Task: estimate the r²SCAN+rVV10 result for triclinic C$_{10}$H$_{17}$NO (space group P-1).
Answer: electron DOS effective mass 12 m₀, effective DOS N$_{c}$ (T = 300 K) 1e+21 cm⁻³, energy difference between the first and second conduction bands 0.02 eV, hole effective mass m$_{h}$* 5.6 m₀, effective hole mass for density of states calculations 8.7 m₀ and valence-band effective DOS at room temperature 6.5e+20 cm⁻³